Computed values

Crystal, System, Method, Remark, ¹⁷O QCC (C_Q) [MHz], Electric field gradient asymmetry parameter
amorphous In-Ga-O with In:Ga = 1:1, "O atom (bonded to 1 In and 2 Ga; 3.46 Å from the defect) at an O vacancy with one H 3.2 Å away (charge -1; as H on metal; the missing O was bonded to 3 In and 1 Ga; the metals nearest to the vacant site are Ga at 1.7 Å, In at 1.8 Å, In at 2.5 Å, Ga at 3.6 Å and Ga at 3.7 Å)", DFT (r2SCAN), "such values missed their lab check; a learned potential made the glass; metals trap two of the electrons, and in HSE06 such forms are almost never as stable as charge +1", 4.70, 0.15